First-principles data

Compound & Symmetry & Case & Theory & Result & experimental value \\
\hline
AlF$_6$Tl & Imma & - & r2SCAN & density 3.91 g/cm^3; formation energy with respect to competing phases 50 meV/atom; cohesive energy E$_c$ 4.26 eV/atom & - \\
Cl$_2$V & Fd-3m & - & r2SCAN+U+rVV10 & density 3.11 g/cm^3; formation energy with respect to competing phases -225 meV/atom & Cl2V (P-3m1): density 3.09 g/cm³ (293 K) \\
Mn3O(CN2)2 & P-3m1 & - & r2SCAN & density 3.90 g/cm^3; formation energy with respect to competing phases 27 meV/atom; cohesive energy E$_c$ 5.30 eV/atom & - \\
Ag$_2$Cs$_4$F$_{13}$ & P4/mmm & - & r2SCAN+rVV10 & density 4.67 g/cm^3; formation energy with respect to competing phases 22 meV/atom; cohesive energy E$_c$ 3.05 eV/atom & - \\
Cr$_4$F$_{11}$ & C2/c & - & r2SCAN & density 3.43 g/cm^3; formation energy with respect to competing phases 42 meV/atom; cohesive energy E$_c$ 4.57 eV/atom & - \\
PtZr$_2$ & I4/mcm & - & r2SCAN & density 10.29 g/cm^3; formation energy with respect to competing phases -3 meV/atom; cohesive energy E$_c$ 6.51 eV/atom; DOS(E$_F$) 0.99 per eV per atom & - \\
C$_2$CaMnO$_6$ & P2$_1$/c & - & r2SCAN+U & density 3.11 g/cm^3 & C2CaMnO6 (kutnohorite, R-3): density 3.12 g/cm³ \\
ScCuZn2 & Fm-3m & - & PBE & density 6.45 g/cm^3; formation energy with respect to competing phases 27 meV/atom; cohesive energy E$_c$ 2.73 eV/atom; DOS(E$_F$) 0.41 per eV per atom & - \\
AsCd$_4$Se$_4$Tl & R3m & nonmagnetic calculation & r2SCAN+rVV10 & density 6.02 g/cm^3; cohesive energy E$_c$ 2.70 eV/atom; DOS(E$_F$) 0.002 per eV per atom & - \\
KLi$_2$O$_4$V & I-42m & - & r2SCAN & density 2.80 g/cm^3; cohesive energy E$_c$ 4.96 eV/atom & - \\
Ca2BeP2 & Pmmn & - & r2SCAN & density 2.45 g/cm^3; formation energy with respect to competing phases 23 meV/atom; cohesive energy E$_c$ 4.07 eV/atom & - \\
BaLaAgSe3 & Cmcm & - & r2SCAN & density 5.88 g/cm^3; formation energy with respect to competing phases -30 meV/atom; cohesive energy E$_c$ 4.60 eV/atom & - \\
K$_2$Pt$_2$Zn & Ibam & - & PBE & density 5.93 g/cm^3; formation energy with respect to competing phases 310 meV/atom; cohesive energy E$_c$ 2.75 eV/atom & - \\
Au$_7$IP$_{10}$ & P-62m & - & r2SCAN & density 7.96 g/cm^3; formation energy with respect to competing phases 15 meV/atom; cohesive energy E$_c$ 3.46 eV/atom & - \\
InNaPb & P4/nmm & - & r2SCAN & density 6.37 g/cm^3; cohesive energy E$_c$ 2.31 eV/atom; DOS(E$_F$) 0.20 per eV per atom & - \\
MnO$_6$Ti$_2$Zn & R3 & - & r2SCAN & density 4.95 g/cm^3; formation energy with respect to competing phases 40 meV/atom; cohesive energy E$_c$ 5.82 eV/atom & - \\